Calculated properties

| crystal | symmetry | system | method | electron affinity (EA) [eV] |
|---|---|---|---|---|
| Ba5V3O12F | P63/m | (10-11) surface, ending in half a plane of O over Ba, half a plane of O and O, from the bulk band edges | r2SCAN | 1.49 |
| VO(AsO4) | Pnma | (100) surface, ending in O over O2As, from the bulk band edges | r2SCAN | 6.89 |
| (010)-oriented Nb2PS10 surface | P21212 | terminated by S over 4 S, from the bulk band edges | r²SCAN+rVV10 | 4.39 |
| (10-11)-oriented Ca4PtO6 surface | R-3c | terminated by Ca over O, from the bulk band edges | r2SCAN | 1.45 |
| LiAlSi2O6 | C2/c | (11-1) surface, ending in Li over O, from the bulk band edges | HSE06 | 1.39 |
| (11-2)-oriented La(SO4)Cl surface | P21/c | terminated by O over O, from the bulk band edges | r2SCAN | 3.31 |
| (001)-oriented ordered BeTe0.75Se0.25 surface | P-4m2 | terminated by half a plane of Be over Te, Be and Se, from the bulk band edges | HSE06 | 2.81 |
| (10-11)-oriented CaCl2·6H2O surface | P321 | terminated by H over O (out of HO2), H and Cl, from the bulk band edges | r²SCAN+rVV10 | 1.91 |